DFT results

DFT-HSE06 run on InGaZnO₄ glass, Ir-for-Ga substitution (Ir_Ga), mean over sites (remark: this method failed its lab check; a learned potential made the glass; often metastable) finished: transition level above valence band (0/-1) = 3.36 eV, transition level below conduction band (0/-1) = -0.69 eV, transition level above valence band (-1/-2) = 3.30 eV, transition level below conduction band (-1/-2) = -0.62 eV, transition level above valence band (0/-2) = 3.35 eV, transition level below conduction band (0/-2) = -0.66 eV
r2SCAN+rVV10 run on melt-quenched amorphous CaO-Al2O3-SiO2 (molar ratio 49.1:22.7:28.2) (remark: a learned potential made the glass) finished: harmonic heat capacity (100 K) = 0.284 J/(g K), harmonic heat capacity (150 K) = 0.443 J/(g K), harmonic heat capacity (200 K) = 0.570 J/(g K), harmonic heat capacity (250 K) = 0.670 J/(g K), harmonic heat capacity (300 K) = 0.748 J/(g K), harmonic heat capacity (400 K) = 0.858 J/(g K)
r2SCAN+rVV10 run on melt-quenched amorphous SrO-doped SiO2 (10 mol% SrO) (remark: a learned potential made the glass; this method failed its lab check; its conductivities tend to be low) finished: Allen-Feldman thermal conductivity at 300 K = 0.822 W/(m K), thermal diffusivity at 300 K = 0.493 mm²/s
DFT-HSE06 run on amorphous Si4O5N2, H on O's site, mean over sites, Fermi level at the valence band's top, against H2 molecules and O2 molecules (remark: this method failed its lab check in oxides; a learned potential made the glass; HSE06 spreads holes too much in silica) finished: formation energy (charge +1) = 3.32 eV, formation energy (charge 0) = 6.01 eV, formation energy (charge -1) = 9.07 eV
DFT-HSE06 run on melt-quenched amorphous Hf16.67O66.67Si16.67, F_i (remark: this method failed its lab check; a learned potential made the glass; the carrier often lies away from the defect) finished: standard deviation over sites of the transition level above valence band (0/-1) = 0.22 eV
r2SCAN+rVV10 run on melt-quenched amorphous S54Sb46 (remark: a learned potential made the glass) finished: density = 4.27 g/cm³
r2SCAN+rVV10 run on amorphous As43Se57 (remark: a learned potential made the glass; its conductivities tend to be high) finished: Cahill-Pohl minimum thermal conductivity at 300 K = 0.26 W/(m K), Cahill-Pohl minimum thermal conductivity at high temperature = 0.27 W/(m K), longitudinal speed of sound = 2.21 km/s, transverse speed of sound = 1.15 km/s
r2SCAN+rVV10 run on melt-quenched amorphous Al2O3-HfO2-ZrO2 (molar ratio 21.2:42.4:36.4) (remark: a learned potential made the glass) finished: harmonic heat capacity (500 K) = 0.480 J/(g K), harmonic heat capacity (600 K) = 0.498 J/(g K)
r2SCAN+rVV10 run on melt-quenched amorphous Se53Ge33Te14 (remark: a learned potential made the glass) finished: harmonic heat capacity (500 K) = 0.292 J/(g K), harmonic heat capacity (600 K) = 0.294 J/(g K)
r2SCAN+rVV10 run on melt-quenched amorphous SiO2-HfO2-Al2O3 (molar ratio 44.6:41.1:14.3) (remark: a learned potential made the glass) finished: harmonic heat capacity (500 K) = 0.533 J/(g K), harmonic heat capacity (600 K) = 0.560 J/(g K)
r2SCAN+rVV10 run on melt-quenched amorphous HfO2-Al2O3 (molar ratio 76.5:23.5) (remark: a learned potential made the glass; this method failed its lab check; its conductivities tend to be low) finished: Allen-Feldman thermal conductivity (600 K) = 1.07 W/(m K)
r2SCAN+D3 run on melt-quenched amorphous S55.8As27Te12.2Si5 (remark: a learned potential made the glass) finished: formation energy = -0.120 eV/atom
r2SCAN+rVV10 run on amorphous Al62Y38 oxide (remark: a learned potential made the glass; this method failed its lab check; its conductivities tend to be low) finished: Allen-Feldman thermal conductivity at 300 K = 1.03 W/(m K), thermal diffusivity at 300 K = 0.435 mm²/s
r2SCAN+rVV10 run on melt-quenched amorphous HfO2-ZrO2-La2O3 (molar ratio 44.6:41.1:14.3) (remark: a learned potential made the glass; this method failed its lab check; its conductivities tend to be low) finished: Allen-Feldman thermal conductivity (600 K) = 0.976 W/(m K)
DFT-r2SCAN run on melt-quenched amorphous Al0.74Zr0.26O0.8N0.55 (remark: a learned potential made the glass) finished: static dielectric constant = 13.715
r2SCAN+rVV10 run on amorphous In66Al34 oxide (remark: a learned potential made the glass) finished: electronic dielectric constant = 3.87, static dielectric constant = 13.5